Calculated properties

| Compound | Symmetry | System | Theory | Remark | Result |
|---|---|---|---|---|---|
| Fe2CoPtB2 (110) | Fmm2, No. 42 | film 7.4 angstroms in thickness | PET-OMat-S (machine-learned potential) | - | surface energy 1.96 J/m² |
| AlSCl | P21/m | Zn substituting for Al, 1 in 8 | r²SCAN+D3(BJ) | - | cell spin magnetic moment 1 μ_B; largest atomic spin magnetic moment 0.397 μ_B |
| La7Bi2SbN2 | I4/mmm, No. 139 | substitutional arsenic on the bismuth site (As_{Bi}), 1 of 4 replaced | optB88-vdW | - | density of states within about 0.4 eV of the Fermi energy 0.816 states/eV per atom |
| D022 NbAl3 (100) | - | film 7.6 angstroms in thickness | GGA-PBEsol | - | density of states within about 0.2 eV of the Fermi energy 0.598 states/eV per atom |
| La2Rh3GaSi4 | P-4m2, No. 115 | neutral missing rhodium atom (v_{Rh}) (5-fold site), relative to the pure elements, supercell of 30 atoms | HSE06 hybrid DFT | doubtful: it includes the strain energy of another functional's geometry | defect formation enthalpy ΔHf 2.71 eV |
| pyrite-type GeN2 | Pa-3, No. 205 | substitutional tin on the germanium site (Sn_{Ge}), 1 of 8 replaced | PET-MAD-S 1.6 (machine-learned potential) | - | substitution energy E_sub 0.85 eV |
| FrNaS | Cmcm | - | GGA-PBEsol | - | conduction-band effective mass 0.23 m_0 |
| 4Hb-TaSe2 | P63/mmc | Bi substituting for Ta (site 1 of 2), 1 in 16 | HISS | doubtful: the cells may differ in a second way, such as a distortion that only some of them made, so their differences needn't come from the stated change | density of states within about 0.4 eV of the Fermi energy 0.353 states/eV per atom |